Simulation summary

HSE06 ΔSCF on r²SCAN+rVV10 geometries run on pristine monoclinic HfO2(-111), N atom (bonded to 2 C and Si, and to Hf of the surface) of intact adsorbed SiMe3(NMe2), adsorbate coverage of 0.76 per nm² (remark: not checked against measurements) finished: core-level N 1s binding-energy shift (relative to N bonded to 2 C and Si in gaseous SiMe3(NMe2)) = 0.68 eV
RPBE//rev-vdW-DF2 run on HN(CH3)2(ads) → CH3NHCH2(ads) + H(ads) on the Ni(111) surface (remark: not checked against measurements) finished: reaction energy (each species adsorbed separately) = 0.33 eV
transition-state theory on rev-vdW-DF2//r²SCAN+rVV10 run on α-cristobalite SiO2(101) with 4.9 single silanols per nm², reaction O-SiH(NMe2)2* + H2O2 → O-Si(NMe2)2(OH)* + H2O (oxidant's insertion; following O-H* + SiH(NMe2)3 → O-SiH(NMe2)2* + HNMe2; the grafted Si is bonded to one O of the surface), 1.63 nm² cell (remark: not checked against measurements) finished: log10 of the rate of crossing the barrier in s⁻¹ (from the gas at 1 Torr, per free site, 100 °C) = 0.7, log10 of the rate of crossing the barrier in s⁻¹ (from the gas at 1 Torr, per free site, 200 °C) = 0.9, log10 of the rate of crossing the barrier in s⁻¹ (from the gas at 1 Torr, per free site, 300 °C) = 1.1, log10 of the rate of crossing the barrier in s⁻¹ (from the gas at 1 Torr, per free site, 400 °C) = 1.3, log10 of the rate constant of crossing the barrier in s⁻¹ (from the adsorbed state, 100 °C) = 4.2, log10 of the rate constant of crossing the barrier in s⁻¹ (from the adsorbed state, 200 °C) = 6.1
scalar-relativistic MP2 run on neutral C atom interacting with a neutral Ge atom in vacuum, for the lowest-energy unrestricted determinant found (remark: unlike r2SCAN's) finished: net number of unpaired spins (1.5 Å apart) = 0.00
rev-vdW-DF2 run on adsorbed CH3CH(CH)OH on Co(0001) finished: shortest bond from adsorbate C to surface Co = 1.94 Å, shortest bond from adsorbate H to surface Co = 1.82 Å, shortest bond from adsorbate O to surface Co = 2.17 Å, C-H bond length within the adsorbate = 1.16 Å, C-C bond length within the adsorbate = 1.52 Å, C-O bond length within the adsorbate = 1.47 Å
PBEsol on r²SCAN geometries run on bare Cu(111), one impact of a neutral 25 eV Cl atom, incident along the normal, on a line that passes 0.71 Å from Cu at the top and 1.90 Å from Cu at the top, slab at 0 K, at the moment of the greatest force on the projectile (remark: not checked against measurements; one trajectory, not a mean) finished: potential energy (relative to the slab at rest and the projectile far away) = 10.21 eV
GGA-PBEsol run on wurtzite gallium nitride in P63mc, hexagonal, As at an interstitial site, at the global minimum of its migration energy profile (remark: a rival form or path lies close; not checked against measurements) finished: relaxation volume (charge +3, Fermi level at the valence band top) = 22.9 Å³, relaxation volume (charge +3, Fermi level at the conduction band bottom) = 39.7 Å³
rev-vdW-DF2 run on loss of one H atom from adsorbed SiH4 to the Mo(110) surface, leaving SiH3* and H*, at a bromine precoverage of 6.2 atoms per nm², 1.12 nm² surface supercell finished: Si-H distance in the transition state (breaking bond) = 2.03 Å, magnitude of the transition state's imaginary frequency (rigid slab) = 385 cm-1, net Bader charge on the adsorbate in the transition state = -0.62 e, zero-point correction to the forward barrier = -0.05 eV